Computed values

| compound | space group | case | functional | substitution energy [eV] |
|---|---|---|---|---|
| Pd2TlSe3 | P-3m1 | Cd substituting for Tl, 1 in 6 | BEEF-vdW | 0.4 |
| γ-manganese tetraphosphide | - | ruthenium substituting for manganese (site 2 of 2), 1 out of 8 | DFT (r2SCAN) | -0.5 |
| Al5AgCo4 | P4/mmm, no. 123 | indium substituting for silver, 1 out of 4 | DFT-PBEsol | 1.0 |
| yttrium hexaboride (YB6) | Pm-3m, no. 221 | ruthenium substituting for yttrium, 1 out of 8 | DFT-PBEsol | 4.9 |